Computed values

When ZnSe (F-43m) with In on 6.25% of the Zn sites (1.4×10²¹ cm⁻³) (periodic array of neutral dopants, at the undoped r2SCAN lattice, no spin-orbit coupling) is calculated with r2SCAN (remark: not checked against measurements; its carriers are neither clearly free nor bound), the calculated change in the band gap on doping (between the host-like band edges) is -0.214 eV.
When γ-InSe (R3m) with Si on 2% of the In sites (3.4×10²⁰ cm⁻³) (bulk layered crystal, periodic array of neutral dopants, site beside 3 Se and 1 In (in its layer's lower half, along z), at the undoped r2SCAN+rVV10 lattice, site symmetry 3m, no spin-orbit coupling) is calculated with LAK on r²SCAN+rVV10 geometries (remark: the same calculation in HSE06 missed its lab check; another form is close in energy, and other methods may prefer it), the calculated change in the band gap on doping (between the host-like band edges) is -0.033 eV.
When α-phase Ga2O3 (space group R-3c) with 3.12% of the Ga atoms replaced by Ge (1.3×10²¹ cm⁻³) (periodic charge-neutral doping, pristine r2SCAN lattice constants, SOC not included) is calculated with TASK on r²SCAN geometries (remark: the same calculation in HSE06 missed its lab check), the calculated change in the band gap on doping (between the host-like band edges) is -0.131 eV.
We ran r2SCAN on Ge (Fd-3m) with V on 1.56% of the Ge sites (6.8×10²⁰ cm⁻³) (periodic array of neutral dopants, at the undoped r2SCAN lattice, no spin-orbit coupling, conduction band edge taken at L) (remark: the same calculation in HSE06 missed its lab check; the band edge that is followed isn't the host's outermost in this method) and found that its calculated change in the band gap on doping (between the host-like band edges) is 0.195 eV.
When Ta_Ti-doped TiO2 anatase (I41/amd) at 6.25% Ti-site occupancy (1.8×10^21 cm^-3) (periodic charge-neutral doping, pristine r2SCAN lattice constants, SOC not included) is calculated with LAK on r²SCAN geometries (remark: the same calculation in HSE06 missed its lab check), the calculated change in the band gap on doping (between the host-like band edges) is 0.145 eV.
We ran LAK on r²SCAN geometries on SiGe (F-43m) at a substitutional Be doping level of 7.3×10²⁰ cm⁻³ (Ge-site dopant fraction x = 3.12%) (ordered alloy, neutral dopants in a periodic supercell, undoped r2SCAN lattice parameters, without SOC) (remark: the same calculation in HSE06 missed its lab check) and found that its calculated change in the band gap on doping (between the host-like band edges) is -0.092 eV.
We ran r2SCAN on Zn2SnO4 (P4122) with 25% W substitution for Sn (3.1×10²¹ cm⁻³) (periodic charge-neutral doping, pristine r2SCAN lattice constants, SOC not included) (remark: the same calculation in HSE06 missed its lab check; dopant states pin the Fermi level, so the carrier count is an estimate) and found that its calculated change in the band gap on doping (between the host-like band edges) is 0.248 eV.
When GaAlAs2 (P-4m2) with Mg on 3.12% of the Al sites (3.4×10²⁰ cm⁻³) (ordered alloy, periodic array of neutral dopants, at the undoped r2SCAN lattice, no spin-orbit coupling) is calculated with LAK on r²SCAN geometries (remark: the same calculation in HSE06 missed its lab check), the calculated change in the band gap on doping (between the host-like band edges) is -0.033 eV.
We ran HSE06 on r²SCAN geometries on α-phase Ga2O3 (space group R-3c) with 3.12% of the Ga atoms replaced by In (1.3×10²¹ cm⁻³) (periodic charge-neutral doping, pristine r2SCAN lattice constants, SOC not included) (remark: this method missed its lab check) and found that its calculated change in the band gap on doping (between the host-like band edges) is 0.009 eV.
When cubic SrTiO3 (Pm-3m) with Y on 12.5% of the Sr sites (2.1×10²¹ cm⁻³) (periodic array of neutral dopants, at the undoped r2SCAN lattice, no spin-orbit coupling) is calculated with HSE06 on r²SCAN geometries (remark: this method missed its lab check; forms that distort the whole host were lower), the calculated change in the band gap on doping (between the host-like band edges) is 0.148 eV.
When AlAs (F-43m) at a substitutional Te doping level of 3.4×10²⁰ cm⁻³ (As-site dopant fraction x = 1.56%) (periodic charge-neutral doping, pristine r2SCAN lattice constants, SOC not included) is calculated with r2SCAN (remark: the same calculation in HSE06 missed its lab check), the calculated change in the band gap on doping (between the host-like band edges) is -0.007 eV.
When GaP (F-43m) at a substitutional Si doping level of 7.7×10²⁰ cm⁻³ (Ga-site dopant fraction x = 3.12%) (periodic charge-neutral doping, pristine r2SCAN lattice constants, SOC not included) is calculated with TASK on r²SCAN geometries (remark: the same calculation in HSE06 missed its lab check), the calculated change in the band gap on doping (between the host-like band edges) is -0.082 eV.
We ran r2SCAN on P-4m2 InAlP2 with 3.4×10²⁰ Mg atoms/cm³ occupying 3.12% of the Al positions (ordered alloy, neutral dopants in a periodic supercell, undoped r2SCAN lattice parameters, without SOC) (remark: the same calculation in HSE06 missed its lab check) and found that its calculated change in the band gap on doping (between the host-like band edges) is -0.011 eV.
When P-4m2 InAlP2 with 6.8×10²⁰ Cd atoms/cm³ occupying 6.25% of the In positions (ordered alloy, neutral dopants in a periodic supercell, undoped r2SCAN lattice parameters, without SOC) is calculated with LAK on r²SCAN geometries (remark: the same calculation in HSE06 missed its lab check), the calculated change in the band gap on doping (between the host-like band edges) is -0.037 eV.
When tantalum-doped α-Ga2O3, R-3c, with Ta substituting for 1.56% of the Ga atoms (6.5×10²⁰ /cm³) (neutral-dopant supercell, cell held at the pristine r2SCAN lattice, point symmetry 1 at the site, spin-orbit coupling omitted) is calculated with LAK on r²SCAN geometries (remark: the same calculation in HSE06 missed its lab check; another form is close in energy, and other methods may prefer it), the calculated change in the band gap on doping (between the host-like band edges) is 0.043 eV.
When Ge-doped BP (F-43m, 6.25% of P sites substituted, 2.7×10²¹ cm⁻³) (periodic charge-neutral doping, pristine r2SCAN lattice constants, SOC not included) is calculated with HSE06 on r²SCAN geometries (remark: this method missed its lab check), the calculated change in the band gap on doping (between the host-like band edges) is -0.266 eV.
We ran TASK on r²SCAN geometries on cubic ZnS (F-43m) with Cl on 6.25% of the S sites (1.6×10²¹ cm⁻³) (periodic array of neutral dopants, at the undoped r2SCAN lattice, no spin-orbit coupling) (remark: the same calculation in HSE06 missed its lab check) and found that its calculated change in the band gap on doping (between the host-like band edges) is -0.085 eV.
When cubic SrTiO3 (Pm-3m) with Ta/(Ta+Ti) = 12.5% (2.1×10²¹ cm⁻³) (periodic charge-neutral doping, pristine r2SCAN lattice constants, SOC not included) is calculated with HSE06 on r²SCAN geometries (remark: this method missed its lab check; forms that distort the whole host were lower), the calculated change in the band gap on doping (between the host-like band edges) is 0.181 eV.